formula  space group  case  method  surface energy [J/m2]
Sc2NiCu6  C2/m  (001) surface, 11.2 Å film  r2SCAN meta-GGA  1.42